crystal	case	theory	remark	C_Q (e²qQ/h) of ¹¹⁵In [MHz]	electric-field-gradient (EFG) asymmetry η
amorphous InZnO_x (In/Zn = 5/1)	In atom (bonded to 6 O; to 5 O without the defect; 3.90 Å from the defect) at an O vacancy holding one H (charge +1; as H on metal; the missing O was bonded to 4 In; nearest metals In at 2.0 Å, In at 2.4 Å, In at 2.4 Å, In at 2.9 Å and In at 3.4 Å)	r2SCAN meta-GGA	such values missed their lab check, which had only other elements; a learned potential made the glass	301	0.83